crystal & symmetry & functional & net moment [μB per atom] \\
\hline
Cd3 Mg1 Se4 & P4̄3m, No. 215 & DFT (r2SCAN) & 0.0 \\